Calculated properties

| Formula | Space group | Method | Calculated band gap [eV] | lab value |
|---|---|---|---|---|
| RbB2F7 | Imm2 | r2SCAN0 | 11.23 | - |
| half-Heusler LiCaP | - | HSE06 | 2.58 | - |
| lithium lutetium telluride LiLuTe2 | P-3m1 | r2SCAN+rVV10 | 1.32 | - |
| mixed-valence perovskite CsAuBr3 | - | HSE06 | 0.74 | band gap 1.6 eV |
| Ba3AuBiI2 | P4/mmm | HSE06 | 1.51 | - |
| Rb4(O2)3 | R3c | HSE06 | 0.00 | - |
| Rb3SbS3 | P213 | an optimally tuned hybrid with spin-orbit coupling | 4.57 | - |
| Sr2CmTaO6 | Pc | r2SCAN | 4.01 | - |
| Mg3Br4Cl2 | C2/m | HSE06 | 5.96 | - |
| Ra3BiO3Br3 | R3m | HSE06 | 5.04 | - |
| Ta2O5 | C2 | HSE06 | 3.89 | Ta2O5 (phase not stated): band gap 3.9 eV |
| sodium iron sulfide NaFeS2 | I-42d | r2SCAN | 1.21 | - |